r²SCAN+rVV10 run on NbS2ICl [P-1] finished: mean phonon Γ/ω (r2SCAN+vdW, 300 K) = 1.1 %, κ_L,max/κ_L,min (r2SCAN+vdW, 300 K) = 7.6, phonon MFP at 50% of cumulative κ_L at 300 K from the Boltzmann transport equation with r2SCAN = 54.4 nm, Tr(κ_L)/3 of the isotopically pure material at 300 K (BTE, r2SCAN functional) = 4.65 W m-1 K-1, fractional four-phonon contribution to the inverse lifetime of heat-carrying phonons at 300 K from Boltzmann transport theory at the r2SCAN level = 6 %, κ_lat along the highest-conductivity axis (T = 300 K, r2SCAN+rVV10) = 7.6 W m-1 K-1
r²SCAN+rVV10 run on PdSeO3 [P21/m] finished: mean phonon Γ/ω (r2SCAN+vdW, 300 K) = 0.9 %, κ_L,max/κ_L,min (r2SCAN+vdW, 300 K) = 3.4, phonon MFP at 50% of cumulative κ_L at 300 K from the Boltzmann transport equation with r2SCAN = 37.8 nm, Tr(κ_L)/3 of the isotopically pure material at 300 K (BTE, r2SCAN functional) = 8.62 W m-1 K-1, fractional four-phonon contribution to the inverse lifetime of heat-carrying phonons at 300 K from Boltzmann transport theory at the r2SCAN level = 8 %, κ_lat along the highest-conductivity axis (T = 300 K, r2SCAN+rVV10) = 11.4 W m-1 K-1